| Compound | Case | Functional | Remark | Lower limit of log10 of the uptake rate on oxidised Co over that on SiO2 (150 °C) | Lower limit of log10 of the uptake rate on oxidised Co over that on SiO2 (250 °C) | Lower limit of log10 of the uptake rate on oxidised Co over that on SiO2 (350 °C) | Upper limit of log10 of the uptake rate on oxidised Co over that on SiO2 (150 °C) | Upper limit of log10 of the uptake rate on oxidised Co over that on SiO2 (250 °C) | Upper limit of log10 of the uptake rate on oxidised Co over that on SiO2 (350 °C) |
|---|---|---|---|---|---|---|---|---|---|
| Co native oxide, represented by wurtzite-structure CoO(0001) with a bridging OH density of 5.7 nm⁻², vs. amorphous SiO₂ with an OH density of 4.1 nm⁻² | initial uptake of (1-ethyl-1,4-cyclohexadiene)(ethylbenzene)ruthenium with no inhibitor, precursor pressure of 10 Pa | transition-state theory on rev-vdW-DF2//r2SCAN+rVV10 (no better than guessing on published processes) | this method missed its lab check on sticking probabilities; first steps on ideal surfaces, not a film's selectivity; one patch of a glass that a learned potential made; the limits are for a further step that takes 1 s or no time; the reference surface relaxed to a lower form; the slab has a lower form; this approach missed its lab check on selectivity; this method nearly closes the oxide's gap; uptake on SiO2 is rough; uptake on oxidised Co may be too low | -9.5 | -7.6 | -6.2 | -3.4 | 0.2 | 1.0 |